DFT results

Q: What does DFT (PBEsol) give for TaTiSiC3 in P3m1?
A: The formation energy from the elements is -0.04 eV per atom.

Q: What does RPA@r2SCAN give for NiCo2Al3 in #123?
A: The formation energy from the elements is -0.53 eV per atom.

Q: What does PET-OMat-S (machine-learned potential) give for NbWIr6 in P-6m2?
A: The formation energy from the elements is -0.50 eV per atom.

Task: estimate the DFT (r2SCAN) result for Cs2AuAlH6 in #8.
Answer: formation energy from the elements -0.29 eV per atom

Q: What does BEEF-vdW give for Ca2ScTaO6 in I4/m?
A: The formation energy from the elements is -3.25 eV per atom.

Task: estimate the DFT (r2SCAN) result for ordered BaPdTe0.25Se0.75 in #44.
Answer: formation energy from the elements -1.41 eV per atom

Q: What does DFT (LDA) give for HfGeO4 in #141?
A: The formation energy from the elements is -2.91 eV per atom.

Task: estimate the DFT (r2SCAN) result for IrPtNi2Si2 in #99.
Answer: formation energy from the elements -0.59 eV per atom

Q: What does PET-MAD-S 1.6 (machine-learned potential) give for Ta3RuN4 in #164?
A: The formation energy from the elements is -0.84 eV per atom.

Q: What does hybrid DFT (HSE06) give for ZrNbCO in #123 (remark: doubtful: it includes the strain energy of another functional's geometry)?
A: The formation energy from the elements is -1.48 eV per atom.

Task: estimate the DFT (PBEsol) result for Sr4Ag2N in #139.
Answer: formation energy from the elements -0.34 eV per atom

Task: estimate the PBEsol+D3 result for CsRbS in #131.
Answer: formation energy from the elements -1.34 eV per atom

Q: What does WC give for KLuS2 in #166?
A: The formation energy from the elements is -2.01 eV per atom.

Task: estimate the DFT (r2SCAN) result for PtNiSi2 in Pmc21.
Answer: formation energy from the elements -0.58 eV per atom

Task: estimate the hybrid DFT (HSE06) result for ordered CuIn0.5Ga0.5Te2 in #82.
Answer: formation energy from the elements -0.42 eV per atom

Q: What does DFT (r2SCAN) give for ZrNi3Si2 in P6/mmm (remark: doubtful)?
A: The formation energy from the elements is -0.69 eV per atom.

Task: estimate the DFT (r2SCAN) result for Cs2ScAlTe4 in C2.
Answer: formation energy from the elements -1.23 eV per atom

Task: estimate the revTPSS result for Lu3As2S in #164 (remark: doubtful: the cell may not be fully relaxed).
Answer: formation energy from the elements -1.76 eV per atom

Task: estimate the DFT (PBEsol) result for Sc6N3SO2 in #12.
Answer: formation energy from the elements -2.38 eV per atom

Q: What does hybrid DFT (HSE06) give for half-Heusler TiIrSb?
A: The formation energy from the elements is -1.06 eV per atom.

Q: What does TM give for TaPt in Pmma?
A: The formation energy from the elements is -0.60 eV per atom.

Task: estimate the hybrid DFT (HSE06) result for ordered Mg0.25Cd0.75Te0.5S0.5 in #42.
Answer: formation energy from the elements -0.80 eV per atom

Task: estimate the r2SCAN+rVV10 result for Mg3GeTe4 in #121.
Answer: formation energy from the elements -0.67 eV per atom

Q: What does DFT (r2SCAN) give for Ti3Si in #221?
A: The formation energy from the elements is -0.45 eV per atom.